Simulation summary

β-brass (CuZn), ε_biax = +1% in the (111) plane by r2SCAN meta-GGA => resistivity times mean free path, ρλ (in the basal plane) 7.098 10⁻¹⁶ Ω m², resistivity times mean free path, ρλ (along c) 7.037 10⁻¹⁶ Ω m²
face-centered cubic Ti, (111) in-plane biaxial strain of +1.6%, no out-of-plane cell relaxation by optB86b-vdW => resistivity times mean free path, ρλ (in the basal plane) 5.394 10⁻¹⁶ Ω m², resistivity times mean free path, ρλ (along c) 5.706 10⁻¹⁶ Ω m², energy relative to the unstrained cell 6.136 meV/atom, mean in-plane stress, positive in tension 3.932 GPa
rock-salt LaS, ε_biax = -1.6% in the (001) plane by DFT (PBEsol) => resistivity times mean free path, ρλ (in the basal plane) 10.64 10⁻¹⁶ Ω m², resistivity times mean free path, ρλ (along c) 11.31 10⁻¹⁶ Ω m², energy relative to the unstrained cell 10.05 meV/atom, mean in-plane stress, positive in tension -4.302 GPa
B2 MgAg (Pm3̄m), ε_biax = +3% in the (001) plane by r2SCAN meta-GGA => resistivity times mean free path, ρλ (in the basal plane) 9.323 10⁻¹⁶ Ω m², resistivity times mean free path, ρλ (along c) 9.302 10⁻¹⁶ Ω m², energy relative to the unstrained cell 7.698 meV/atom
NbMoCSi (P3m1) by r2SCAN meta-GGA => resistivity times mean free path, ρλ (in the basal plane) 12.78 10⁻¹⁶ Ω m², resistivity times mean free path, ρλ (along c) 11.71 10⁻¹⁶ Ω m²
CsCl-type AgCd, uniaxial strain ε = +2.4% along [111] by DFT-LDA => resistivity times mean free path, ρλ (in the basal plane) 8.830 10⁻¹⁶ Ω m², resistivity times mean free path, ρλ (along c) 8.566 10⁻¹⁶ Ω m², uniaxial stress, positive in tension 3.221 GPa
TaVC₂ (tantalum vanadium carbide) (P6̄m2) by DFT (PBEsol) => resistivity times mean free path, ρλ (in the basal plane) 11.06 10⁻¹⁶ Ω m², resistivity times mean free path, ρλ (along c) 5.797 10⁻¹⁶ Ω m²
L12 PtCu₃, uniaxial strain ε = +2.4% along [001] by DFT (PBEsol) => resistivity times mean free path, ρλ (in the basal plane) 8.318 10⁻¹⁶ Ω m², resistivity times mean free path, ρλ (along c) 8.903 10⁻¹⁶ Ω m², energy relative to the unstrained cell 2.234 meV/atom, uniaxial stress, positive in tension 2.626 GPa
Zr₂TaC₂N (P3̄m1) by DFT (PBEsol) => resistivity times mean free path, ρλ (in the basal plane) 9.920 10⁻¹⁶ Ω m², resistivity times mean free path, ρλ (along c) 13.69 10⁻¹⁶ Ω m², Poisson's ratio (Hill average) 0.223, longitudinal speed of sound in a polycrystal 7.534 km/s, transverse speed of sound in a polycrystal 4.501 km/s, elastic Debye temperature 651.7 K
β-Sn, 4 GPa by DFT (PBE) => resistivity times mean free path, ρλ (in the basal plane) 7.755 10⁻¹⁶ Ω m², resistivity times mean free path, ρλ (along c) 9.070 10⁻¹⁶ Ω m²
dhcp Ag, ε_biax = -1.5% in the (0001) plane by r2SCAN meta-GGA => resistivity times mean free path, ρλ (in the basal plane) 8.149 10⁻¹⁶ Ω m², resistivity times mean free path, ρλ (along c) 8.943 10⁻¹⁶ Ω m², mean in-plane stress, positive in tension -3.052 GPa
Nb, ε_biax = +0.75% in the (001) plane by optB86b-vdW => resistivity times mean free path, ρλ (in the basal plane) 3.876 10⁻¹⁶ Ω m², resistivity times mean free path, ρλ (along c) 3.797 10⁻¹⁶ Ω m²
sudburyite (PdSb) (P63/mmc), +2% biaxial strain in the (0001) plane by DFT (PBEsol) => resistivity times mean free path, ρλ (in the basal plane) 9.424 10⁻¹⁶ Ω m², resistivity times mean free path, ρλ (along c) 10.76 10⁻¹⁶ Ω m², energy relative to the unstrained cell 8.467 meV/atom, mean in-plane stress, positive in tension 3.282 GPa
Ag₂InGe (silver indium germanide) (P4/mmm) by r2SCAN meta-GGA => resistivity times mean free path, ρλ (in the basal plane) 8.761 10⁻¹⁶ Ω m², resistivity times mean free path, ρλ (along c) 11.42 10⁻¹⁶ Ω m²
TaMo₂N₃ (tantalum molybdenum nitride) (P6̄2m) by DFT (PBEsol) => resistivity times mean free path, ρλ (in the basal plane) 8.514 10⁻¹⁶ Ω m², resistivity times mean free path, ρλ (along c) 7.527 10⁻¹⁶ Ω m², Poisson's ratio (Hill average) 0.277, longitudinal speed of sound in a polycrystal 7.456 km/s, transverse speed of sound in a polycrystal 4.140 km/s, elastic Debye temperature 634.0 K
rock-salt NbC (Fm3̄m), ε_biax = +2% in the (001) plane by r2SCAN meta-GGA => resistivity times mean free path, ρλ (in the basal plane) 7.341 10⁻¹⁶ Ω m², resistivity times mean free path, ρλ (along c) 7.168 10⁻¹⁶ Ω m², energy relative to the unstrained cell 19.88 meV/atom, mean in-plane stress, positive in tension 13.50 GPa
B2 RuAl (Pm-3m), -0.75% biaxial strain in the (111) plane by r2SCAN meta-GGA => resistivity times mean free path, ρλ (in the basal plane) 5.478 10⁻¹⁶ Ω m², resistivity times mean free path, ρλ (along c) 5.599 10⁻¹⁶ Ω m², energy relative to the unstrained cell 2.113 meV/atom, mean in-plane stress, positive in tension -3.439 GPa
ZrS (zirconium sulfide) (P4/nmm) by DFT (PBEsol) => resistivity times mean free path, ρλ (in the basal plane) 6.489 10⁻¹⁶ Ω m², resistivity times mean free path, ρλ (along c) 20.35 10⁻¹⁶ Ω m²
CdI2-type PdTe₂ by DFT (PBEsol) => resistivity times mean free path, ρλ (in the basal plane) 12.07 10⁻¹⁶ Ω m², resistivity times mean free path, ρλ (along c) 13.47 10⁻¹⁶ Ω m²
VNbCN (P3m1) by r2SCAN meta-GGA => resistivity times mean free path, ρλ (in the basal plane) 9.921 10⁻¹⁶ Ω m², resistivity times mean free path, ρλ (along c) 10.51 10⁻¹⁶ Ω m²
TaP₂ (tantalum phosphide) (P6/mmm) by revPBE => resistivity times mean free path, ρλ (in the basal plane) 6.049 10⁻¹⁶ Ω m², resistivity times mean free path, ρλ (along c) 4.492 10⁻¹⁶ Ω m²
D022-TiGa₃, ε_biax = +0.5% in the (001) plane by DFT (PBEsol) => resistivity times mean free path, ρλ (in the basal plane) 13.90 10⁻¹⁶ Ω m², resistivity times mean free path, ρλ (along c) 15.32 10⁻¹⁶ Ω m², energy relative to the unstrained cell 0.695 meV/atom, mean in-plane stress, positive in tension 1.324 GPa
gamma-TiAl (P4/mmm), ε_biax = -1.5% in the (001) plane by optB88-vdW => resistivity times mean free path, ρλ (in the basal plane) 7.967 10⁻¹⁶ Ω m², resistivity times mean free path, ρλ (along c) 10.19 10⁻¹⁶ Ω m², mean in-plane stress, positive in tension -2.460 GPa
NbRuRhCu (P4mm) by r2SCAN meta-GGA => resistivity times mean free path, ρλ (in the basal plane) 12.53 10⁻¹⁶ Ω m², resistivity times mean free path, ρλ (along c) 23.14 10⁻¹⁶ Ω m²